Calculated properties

PBE, from the optical spectrum gives Zr3BeC3 (R3m) (wavelength: 633, thickness: 10) an intraband plasma frequency of 3.34 eV.
r²SCAN, from the optical spectrum gives Ta2Te3 (C2/m) an intraband plasma frequency of 1.73 eV.
r²SCAN, from the optical spectrum gives Zr5Al3 (P63/mcm) an intraband plasma frequency of 2.74 eV.
r²SCAN+rVV10, from the optical spectrum predicts that CaTeBrF (P4/nmm) has an intraband plasma frequency of 2.73 eV.